{"formula": "CaAuO2", "sg": "Cmmm", "case": "on the lattice of SrAuO2", "xc": "DFT (PBEsol)", "electronic DOS in a window of about ±0.2 eV centered on the Fermi energy [states/eV per atom]": 0.064, "shear modulus (VRH average) [GPa]": 32.79, "VRH Young's modulus [GPa]": 83.70, "νH": 0.276, "vL (polycrystal) [km/s]": 3.810, "aggregate shear-wave velocity VS [km/s]": 2.119}